First-principles data

Task: estimate the rev-vdW-DF2 result for gaseous Ga2(C6H12NO)2(Me)4 in the saturated vapor over solid Ga2(C6H12NO)2(Me)4 (C6H12NO has SMILES CC([O-])=NC(C)(C)C) (molecular crystal, space group P-1, hypothetical packing copied from the Al analogue) (remark: this method missed its lab check on differences between like compounds; melting and decomposition are ignored; this method overstates metal-organics' vapor pressures, on average over tenfold; a free molecule has an imaginary mode; this functional's sublimation energies depend on the pseudopotentials).
Answer: mol. frac. at temp. where VP is 1 Torr 3.2e-05

Q: What does r²SCAN give for an O atom (bonded to 4 Zn; 3.01 Å from the defect) at an O vacancy holding two H (charge +2; as one H on metal and a hydroxyl; the missing O was bonded to 4 Zn; nearest metals Zn at 2.1 Å, Zn at 2.2 Å, Zn at 2.3 Å, Zn at 2.8 Å and Zn at 3.7 Å) in amorphous gallium-zinc oxide (1:5 Ga:Zn) (remark: not checked against measurements; a learned potential made the glass; without the cell's charged background, about 0.2 eV higher per unit of positive charge; with the core hole its sign may differ)?
A: The O 1s XPS binding energy shift (initial-state approximation) referenced to the mean of all O sites in the defect-free film is 0.20 eV and the O 1s BE shift (initial state only, same atom, defective minus pristine) is -0.14 eV.

Q: What does HSE give for Ir on Al's site in alpha-Al2O3 [R-3c] (net spin 1 μB at charge +1 and 0 μB at charge 0) (remark: such values missed their lab check)?
A: The PL FWHM (0 K, electron capture, initial charge +1) is 0.71 eV and the FWHM at 0 K of the luminescence from hole capture by a centre of charge 0 is 0.70 eV.

Task: estimate the r²SCAN with half a core hole result for a random O atom in amorphous mixed oxide of indium, gallium and zinc in the atomic proportions 2:1:1 (free of defects) (remark: such values missed their lab check; a learned potential made the glass).
Answer: site-averaged O K-edge XANES onset energy (32 sites, 0.25 Mb cross-section criterion, 1 eV broadening, energy scale aligned with the measured ZnO peak) 531.58 eV, O K-edge onset (σ = 0.25 Mb, 1 eV broadening, calibrated to expt. ZnO peak, min. of 32 sites) 530.72 eV, max E_onset of the O K edge (32 sites, σ_abs = 0.25 Mb, broadening 1 eV, aligned to exp. ZnO peak) 532.59 eV, variability (1 SD) of the O K-edge absorption threshold across 32 sites 0.45 eV, site-averaged oxygen K-edge X-ray absorption onset for the 4 atoms bound to 2 indium and 1 gallium (taken at 0.25 Mb after 1 eV broadening and calibration to the experimental peak of ZnO) 531.66 eV and O K-edge onset for O bonded to 2 In + 1 Ga + 1 Zn (σ = 0.25 Mb, 1 eV broadening, calibrated to expt. ZnO peak, avg. of 4 sites) 531.74 eV

Task: estimate the r²SCAN on HSE06 geometries result for a hydrogen–vacancy defect pair (H_i–V_N) in sinoite (Si2N2O) (charge -1, spin 1/2, about C1 symmetry, nucleus: N with 3 Si at 1.71 to 1.81 Å, 1.81 Å from the atom with the most spin) (remark: this charge is never the stable one; in a test radical the isotropic part was over 25% off the all-electron value).
Answer: ¹⁴N Fermi contact hyperfine constant 39.8 MHz and axial part b of the ¹⁴N hyperfine interaction (A∥ = a_iso + 2b) 2.26 MHz

Q: What does HSE give for a dangling bond of N3≡Ga• type near the Al0.25Ga0.75N(0001)/Al2O3 interface (0.9 Å into the Al0.25Ga0.75N from interface 1, the Ga face, (0001), of Al0.25Ga0.75N against Al2O3, total charge +1, reaction: Ga-H + H on an anion → bare Ga + H2) (remark: one path at one site in one model; not checked against measurements)?
A: The initial state energy (EIS) with respect to the isolated neutral DB, gaseous H2 and a hole at the Al0.25Ga0.75N valence band edge is -2.59 eV, the activated-complex energy relative to an isolated uncharged dangling bond, H2 in vacuum and a hole at the Al0.25Ga0.75N valence-band top is -2.46 eV and the product-state energy referenced to the neutral dangling bond alone, gaseous H2 and a hole at the valence band edge of Al0.25Ga0.75N is -2.69 eV.

Task: estimate the GGA-PBEsol result for polar orthorhombic (Pca21) ZrO2 with Y on 6.25% of the cation sites and compensating vacancies on 1.56% of the O sites, with the dopants filling adjacent cation planes in turn, normal to the polar phase's b axis (σ = 0, Zr30Y2O63 cell, lowest unconstrained +P → −P path found for 32 f.u.) (remark: not checked against measurements).
Answer: barrier height for polarization switching 20.1 meV per formula unit

Task: estimate the HSE result for wurtzite AlN with Ga on 4.17% of the cation sites and Y on 4.17% of the cation sites (stress-free, one quasi-random Al44Ga2Y2N48 cell).
Answer: static dielectric constant in the c-plane, strain-clamped 8.12 and ε∥(0) for E ∥ c at fixed strain 9.65

Task: estimate the PBE0-D3(BJ) result for the gas-phase reaction SnCl3(OSiMe3) → SnCl3 + OSiMe3 (remark: not checked against measurements).
Answer: enthalpy of bond dissociation at 298 K 360.0 kJ/mol and reaction entropy at 298 K and 1 bar 183 J/(mol K)

Task: estimate the r²SCAN result for hydrogen interstitial (H_i) in a-InGaZnO4 quenched at a rate of 3 K/ps (EF = E_CBM, μ = ½E(H2)) (remark: a learned potential made the glass; the activation energy is too high, to judge by measurements).
Answer: standard deviation over samples of the lowest formation energy plus long-range migration barrier, charge +1 0.05 eV

Task: estimate the PW6B95-D3(BJ)//ωB97X-D3(BJ) result for the gas-phase abstraction Rh(Me-amd)(CO)2 + H → Rh(CH3NC(CH3)NCH2)(CO)2 + H2 (Me-amd: N,N'-dimethylacetamidinate) (remark: the same calculation in ωB97M-V missed its lab check on activation energies).
Answer: enthalpic barrier at 298 K from infinitely separated reactants along the doublet reaction path 0.0 kJ/mol

Task: estimate the r²SCAN result for the (114)[1-10] symmetric tilt grain boundary in β-Sn (remark: r2SCAN puts another bulk phase lower; a lower structure may exist; may depend on the cell's size).
Answer: largest interstitial void radius, measured to the nearest nucleus 2.63 Å

Q: What does detailed balance with unit sticking on optB88-vdW//rev-vdW-DF2 give for MeCpH adsorbed on Pt(111) (MeCpH: 1-methylcyclopentadiene) (remark: the same calculation in rev-vdW-DF2 missed its lab check on binding energies)?
A: The log10(k_des/s⁻¹) at 200 °C is -4.9, the log10(k_des/s⁻¹) at 300 °C is -0.7 and the log10(k_des/s⁻¹) at 400 °C is 2.2.

Task: estimate the rev-vdW-DF2 result for Hacac* on Ru(10-11) (Hacac: acetylacetone (enol)) (remark: this method missed its lab check on binding energies).
Answer: ΔG of adsorption at 200 °C and a pressure of 10 Pa, harmonic adsorbate model -0.65 eV, ΔG of adsorption at 300 °C and a pressure of 10 Pa, harmonic adsorbate model -0.33 eV and ΔG of adsorption at 400 °C and a pressure of 10 Pa, harmonic adsorbate model -0.02 eV

Q: What does r²SCAN give for an O atom (bonded to 4 In; 2.70 Å from the defect) at interstitial H (charge +1; as a hydroxyl; nearest metals Zn at 2.2 Å, Ga at 2.4 Å, In at 2.5 Å, In at 2.8 Å and In at 2.9 Å) in amorphous mixed oxide of indium, gallium and zinc in the atomic proportions 5:1:3 (remark: not checked against measurements; a learned potential made the glass; without the cell's charged background, about 0.2 eV higher per unit of positive charge; with the core hole its sign may differ)?
A: The O 1s XPS binding energy shift (initial-state approximation) referenced to the mean of all O sites in the defect-free film is 0.18 eV and the O 1s BE shift (initial state only, same atom, defective minus pristine) is -0.06 eV.

Q: What does rev-vdW-DF2//r²SCAN+rVV10 give for the reaction H2(g) + Cl* → H* + HCl(g) (exchange with a surface group; the molecule's H atom bonds to the surface group's Cl atom, and the rest of the molecule stays on the surface) at a surface Al atom on H/AlN(0001), with the reaction site excluded from the H coverage (three-quarters of the surface atoms H-terminated, an adjacent Al among them, A = 1.00 nm² per cell) (remark: not checked against measurements)?
A: The reaction energy after desorption of the gaseous product, relative to the separated reactants is 1.54 eV.

Q: What does r²SCAN+rVV10//rev-vdW-DF2 give for atomic Si adsorbed on Si-terminated tetragonal MoSi2(112) precovered with 16.9 Si per nm² (supercell area of 1.24 nm²) (remark: the same calculation in rev-vdW-DF2 missed its lab check on clean surfaces; the surface itself rearranges; the layer rearranges into a lower form than its reference)?
A: The reaction energy of formation from gaseous SiH4 and gaseous H2 is 0.01 eV and the ΔE_ads relative to the clean surface (positive = weaker adsorption) is 0.08 eV.

Task: estimate the r²SCAN-D4//ωB97X-D3(BJ) result for the gas-phase reaction Si(CH3)2(N(CH3)2)2 + cyclo[CH2SiH2CH2SiH2] → Si(CH3)2(N(CH3)2)(CH2SiH2CH2SiH2N(CH3)2) (second reactant: a molecular model of a carbosilane ring of two Si; surface modeled: a low-k organosilicate) (remark: not checked against measurements).
Answer: ΔH_rxn at 298 K -82.7 kJ/mol

Task: estimate the ωB97X-D3(BJ) result for gaseous MoCl(CO)4⁻ (singlet, anion of: tetracarbonylchloromolybdenum).
Answer: vibrational zero-point energy 0.931 eV

Task: estimate the PBE0-D3(BJ)//ωB97X-D3(BJ) result for the gas-phase dissociative electron attachment e⁻ + BEt3 → BEt2⁻ + C2H5 (remark: not checked against measurements).
Answer: thermodynamic threshold energy at 0 K 3.98 eV

Q: What does LC-ωPBE-D3(BJ)/SMD//B3LYP-D4 give for H2O2 + In(OH)2(OInF(OH)(H2O))(H2O) → InF(OH)(OOH)(H2O) + In(OH)3(H2O) in aqueous solution (solutes in molecular (undissociated) form, 1 M in pure water, implicit solvation only) (remark: checked against only a few measurements)?
A: The reaction Gibbs energy ΔrG at 25 °C is 53.0 kJ/mol.

Q: What does HSE give for interstitial H in amorphous In-Ga-Zn oxide (In:Ga:Zn = 4:1:1) (mean over sites) (remark: a learned potential made the glass; not checked against measurements; only 5 of 28 sites gave a value; in r2SCAN it would probably ionise first at most sites; a larger cell would probably lower r2SCAN's barrier at most sites)?
A: The Ea,min of the single hop from H on metal to hydroxyl, q = -1 is 1.23 eV.

Q: What does r²SCAN-D4//ωB97X-D3(BJ) give for dissociative electron capture by gaseous ScBr3 to give ScBr2 + Br⁻ (remark: not checked against measurements)?
A: The thermodynamic threshold energy at 0 K is 1.26 eV.

Q: What does LAK + Boltzmann transport with a constant relaxation time give for YZn5 intermetallic [P6/mmm] (r2SCAN lattice parameters and atomic positions) (remark: the same calculation in r2SCAN missed its lab check on Hall coefficients for a constant mean free path)?
A: The ordinary Hall coefficient R0 at 295 K in a weak field parallel to a (negative for electron-like carriers) is 2.00 ×10⁻¹⁰ m³/C, the ordinary Hall resistivity per unit field ρH/B at 295 K for weak B along c (negative for electron-like conduction) is 3.22 ×10⁻¹⁰ m³/C and the direction-averaged ordinary low-field Hall coefficient RH at 295 K (negative for electrons) is 2.40 ×10⁻¹⁰ m³/C.

Task: estimate the RPBE result for Ti-site Zn at the (011) twin boundary in the C54 phase of TiSi2 (Γ = 1/1.13 atoms/nm², orthorhombic axes labelled so that a < b < c) (remark: not checked against measurements).
Answer: min E_seg vs. substitutional solute in bulk TiSi2 (E_seg < 0: segregation favored) -0.59 eV

Q: What does RPBE on rescaled r²SCAN geometries give for a free-standing 1.09 nm diameter [111] nanowire of PtAl [P213] (54 atoms per repeat, as Al27Pt27, 300 K, current along the wire) (remark: not checked against measurements; partly reconstructed from the ideal cut; the k-mesh may miscount a channel)?
A: The ballistic conductance Gb is 3.03 G₀, the ballistic electrical conductance divided by cross-section area is 0.247 ×10¹⁵ S/m², the ballistic conductance per unit area normalised by its bulk value is 1.06 and the (σ/τ)/(σ/τ)_bulk at equal constant τ is 0.369.

Task: estimate the r²SCAN result for a nickel dopant on a titanium site in titanium silicide Ti5Si3 [P6_3/mcm] (most favorable crystallographically distinct site) (remark: not checked against measurements; a lower electronic state may exist).
Answer: solution energy of Ni relative to bulk Ni and bulk Ti 1.06 eV

Task: estimate the rev-vdW-DF2 result for single Sb atom on S-deficient freestanding monolayer 1H-TaS2, one S atom removed from the top surface (adsorbed state for incidence from below).
Answer: Bader charge of Sb 0.64 e, Hirshfeld spin moment of Sb 0.00 μB, total magnetic moment 0 μB, shortest Sb–S distance d_min 2.53 Å and shortest Sb–Ta distance d_min 2.93 Å

Q: What does r²SCAN+rVV10 give for anti-aligned bilayer SnSe2 under interlayer sliding (initial stacking AbC AcB, final stacking AbC BaC) (-4% in-plane biaxial strain, sites labeled bottom to top, uppercase for anions and lowercase for cations) (remark: not checked against measurements)?
A: The lattice const. (fixed to the 1L value at this strain) is 3.663 Å, the change in the potential step ΔV = V(vacuum above) − V(vacuum below) is -14.3 mV, the switchable out-of-plane polarization P_2D (half the absolute change in dipole per area) is 0.063 pC/m, the interlayer binding energy per unit area is 16.92 meV Å⁻², the sliding energy barrier is 14.73 meV per unit cell and the E_barrier/A for interlayer sliding is 1.268 meV Å⁻².

Task: estimate the binary-encounter-Bethe (BEB) theory on Hartree-Fock orbitals with an ωB97M-V threshold result for gaseous Ru(chd)(CO)2 (name: dicarbonyl(1,3-cyclohexadiene)ruthenium) (remark: not checked against measurements; Hartree-Fock's electronic state may differ from DFT's).
Answer: total ionisation cross section σ_ion for 50 eV electrons 22.1 Å², total ionisation cross section σ_ion for 70 eV electrons 23.8 Å², total ionisation cross section σ_ion for 100 eV electrons 23.6 Å², total ionisation cross section σ_ion for 200 eV electrons 19.3 Å², total ionisation cross section σ_ion for 500 eV electrons 11.6 Å² and total ionisation cross section σ_ion for 1000 eV electrons 7.13 Å²

Q: What does r²SCAN+rVV10 give for a freestanding Hf0.5Zr0.5O2 membrane with (101) faces and 5 cation layers, derived from the tetragonal P42/nmc polymorph (2 O replaced (2 F for each) per 45 Å² surface cell per side, layer-by-layer Hf/Zr ordering, indices of the 3.6 × 3.6 × 5.2 Å bulk cell) (remark: not checked against measurements)?
A: The ⟨M–O⟩ bond length of 4-coordinated O at the higher-vacuum-level termination is 2.25 Å and the average net Bader charge of O with 4 cation neighbors at the face with the higher E_vac is -1.34 e.

Task: estimate the LC-ωPBE-D3(BJ)/SMD//B3LYP-D4 result for the hydrolysis of the B–F bond in [B(OH)F2–F]⁻ by H2O in aqueous solution (3 further explicit waters, in pure water, dissociative path) (remark: this method missed its lab check; no saddle was found, so a constrained structure stands in for it; in ωB97M-V/SMD it lies below a neighboring minimum, so is no barrier from that side).
Answer: free energy of the B–O bond-forming/H-transfer transition state TS2 at 25 °C relative to the reactants at infinite separation 86.7 kJ/mol